Task: estimate the r²SCAN+rVV10 result for a neutral P atom on As's site in clean GaAs(001)-c(4×4)β, strained by −3.0% in its plane (surface cell area 1.20 nm²).
Answer: mean bond distance from P in the top atomic layer to neighbouring host atoms 2.39 Å, mean length of the P atom's bonds to the host (in the second atomic layer (a fourfold site next to two anions)) 2.38 Å, mean length of the P atom's bonds to the host (in the second atomic layer (a threefold site next to one anion)) 2.34 Å, mean P-host bond length, fourth atomic layer 2.33 Å, average bond length between a P atom in the sixth atomic layer and its host neighbors 2.35 Å and mean length of the P atom's bonds to the host (in the eighth atomic layer) 2.35 Å